Calculated properties

r2SCAN meta-GGA gives monoclinic ZrO2 (P21/c) alloyed with La and V at 3.12% and 3.12% of the metal sites, respectively (fully relaxed Zr30LaVO64 supercell, one special quasi-random structure) (remark: not checked against measurements) a mean optical dielectric constant of 4.92.

DFT (PBEsol) gives monoclinic ZrO2 (P21/c) alloyed with Y and Mo at 6.25% and 3.12% of the metal sites, respectively (fully relaxed Zr29Y2MoO64 supercell, one special quasi-random structure) (remark: not checked against measurements) a mean optical dielectric constant of 5.39.